First-principles data

r²SCAN run on monoclinic SrNiIn [C2/m] finished: electronic DOS at the Fermi energy = 0.53 per eV per atom
r²SCAN run on orthorhombic FeNi4Pt [Cmmm] finished: electronic DOS at the Fermi energy = 0.65 per eV per atom
r²SCAN run on rhombohedral Sc4AgGaAl2 [R-3m] finished: electronic DOS at the Fermi energy = 0.71 per eV per atom
r²SCAN run on monoclinic Ca3Ni4Ge2 [C2/m] finished: electronic DOS at the Fermi energy = 0.50 per eV per atom